Relaxed structures from a DFT study of the gas-phase ligand exchange Cu(dmap)2 + AlCl3 → Cu(dmap)Cl + Al(dmap)Cl2; dmap: 1-dimethylamino-2-propoxide

They can include metastable forms and fragments. Learned potentials proposed many of the starting structures.

A free molecule (1 Al, 5 C, 2 Cl, 12 H, 1 N and 1 O atoms, singlet), relaxed in ωB97X-D3(BJ):
22
pbc="F F F"
Al -0.606 -1.771 0.163
C 0.41 0.407 -2.806
H -0.28 0.234 -3.644
H 1.208 -0.352 -2.855
H 0.86 1.407 -2.921
C -0.344 0.287 -1.488
H -1.149 1.048 -1.478
O -0.919 -0.991 -1.345
C 0.597 0.549 -0.295
H 1.548 0.02 -0.461
H 0.811 1.623 -0.152
N -0.005 -0.027 0.94
C 0.978 -0.109 2.037
H 0.516 -0.616 2.895
H 1.302 0.901 2.339
H 1.844 -0.695 1.707
C -1.184 0.756 1.372
H -1.608 0.299 2.274
H -1.951 0.74 0.587
H -0.89 1.798 1.581
Cl 1.097 -3.033 0.244
Cl -2.235 -2.473 1.306

The products' complex (1 Al, 10 C, 3 Cl, 1 Cu, 24 H, 2 N and 2 O atoms, doublet), relaxed in ωB97X-D3(BJ):
43
pbc="F F F"
Cu -1.452 0.046 -0.35
C 0.192 1.993 -2.967
H 0.625 2.208 -3.957
H 0.383 2.85 -2.302
H -0.893 1.861 -3.081
C 0.802 0.732 -2.378
H 0.554 -0.124 -3.029
O 0.294 0.478 -1.084
C 2.319 0.852 -2.199
H 2.56 1.852 -1.81
H 2.855 0.705 -3.154
N 2.76 -0.13 -1.187
C 2.609 -1.503 -1.711
H 3.022 -2.212 -0.986
H 1.548 -1.741 -1.857
H 3.141 -1.602 -2.674
C 4.166 0.094 -0.809
H 4.292 1.127 -0.466
H 4.422 -0.584 0.016
H 4.833 -0.1 -1.668
C -0.241 0.577 3.594
H -0.443 1.654 3.494
H 0.849 0.434 3.621
H -0.664 0.214 4.545
C -0.829 -0.185 2.416
H -0.563 -1.252 2.517
O -0.322 0.307 1.193
C -2.344 -0.027 2.326
H -2.585 1.046 2.373
H -2.86 -0.535 3.16
N -2.85 -0.531 1.026
C -2.838 -2.005 0.971
H -1.819 -2.38 1.138
H -3.507 -2.429 1.742
H -3.172 -2.323 -0.025
C -4.206 -0.028 0.76
H -4.907 -0.372 1.542
H -4.192 1.071 0.745
H -4.534 -0.385 -0.224
Al 1.348 0.232 0.378
Cl 1.976 -1.58 1.424
Cl 2.273 2.036 1.109
Cl -2.601 -0.342 -2.173

The reactants' complex (1 Al, 10 C, 3 Cl, 1 Cu, 24 H, 2 N and 2 O atoms, doublet), relaxed in ωB97X-D3(BJ):
43
pbc="F F F"
Cu -0.203 -0.092 0.206
C 0.358 0.701 -3.89
H 0.58 1.689 -4.324
H -0.556 0.312 -4.36
H 1.19 0.022 -4.127
C 0.194 0.812 -2.383
H 1.12 1.244 -1.959
O 0.03 -0.465 -1.763
C -0.993 1.671 -1.956
H -1.904 1.234 -2.386
H -0.9 2.706 -2.328
N -1.107 1.65 -0.481
C -0.368 2.768 0.129
H -0.369 2.635 1.218
H 0.673 2.762 -0.225
H -0.829 3.735 -0.143
C -2.507 1.655 -0.026
H -3.033 0.795 -0.462
H -2.517 1.559 1.068
H -3.018 2.587 -0.328
C -0.501 -0.637 4.149
H -1.366 -1.258 3.867
H -0.879 0.286 4.612
H 0.101 -1.181 4.897
C 0.319 -0.294 2.908
H 1.182 0.328 3.239
O -0.454 0.409 1.98
C 0.872 -1.568 2.259
H 0.061 -2.307 2.17
H 1.692 -2.017 2.851
N 1.329 -1.278 0.882
C 2.516 -0.409 0.866
H 2.296 0.539 1.373
H 3.372 -0.897 1.368
H 2.792 -0.202 -0.178
C 1.608 -2.517 0.144
H 2.443 -3.068 0.614
H 0.715 -3.153 0.139
H 1.868 -2.278 -0.894
Al -1.119 -1.774 -2.161
Cl -1.908 -2.165 -0.182
Cl -0.061 -3.416 -2.975
Cl -2.719 -1.123 -3.407
